Within r2SCAN, B$_{4}$CaRu in Pbam, #55 is found to have a Ca-site V$_{zz}$ of -0.91 ×10²¹ V/m², a η$_{Q}$(Ca) of 0.85, a Ca NQCC (absolute value) of 0.894 MHz, a highest-frequency Ca NQR line of 0.177 MHz, a Ru-site V$_{zz}$ of -1.99 ×10²¹ V/m² and a η$_{Q}$(Ru) of 0.92.